formula & system & theory & dipole moment (0.8 Å apart) [D] & dipole moment (0.9 Å apart) [D] & dipole moment (1 Å apart) [D] & dipole moment (1.1 Å apart) [D] & dipole moment (1.2 Å apart) [D] & dipole moment (1.3 Å apart) [D] \\
\hline
isolated neutral Li–Br diatomic system & lowest electronic state found, positive if the Br end is positive & scalar-relativistic r2SCAN & 0.89 & -0.62 & -2.58 & -3.81 & -4.17 & -4.35 \\